DFT results

PBEsol with a finer k-mesh on r2SCAN+rVV10 geometries predicts that a shorted capacitor of wurtzite AlN (0001) between O-ended IrO2(101) electrodes (8 cation planes thick, rutile IrO2 strained to fit the film, single domain, polarized from bottom to top, with one N moved from the film's outermost layer into the electrode at the bottom interface, one per 50 Å², neutral cell) (remark: not checked against measurements; an electrode reconstructed; the vacancy moved or changed its form; the defect is spread over several sites) has a N transfer energy from the film into the electrode of -1.00 eV.
r2SCAN+rVV10 gives a wurtzite AlN(0001) film sandwiched between two Mo(110) electrodes under short-circuit boundary conditions (8 cation planes thick, bcc Mo strained to fit the film, abrupt single-domain model, polarized from bottom to top, with one N moved from the film's outermost layer into the electrode at the top interface, one per 42 Å², neutral cell) (remark: not checked against measurements) a N transfer energy from the film into the electrode of 2.96 eV, an electrons transferred from defect to bottom-electrode atoms (Bader) of 0.03, a Bader electron transfer ΔN (defect → top-electrode atoms) of -0.79, a Bader charge of the moved N of -1.35 e and a depth of the moved N past the electrode's first metal plane of 0.97 Å.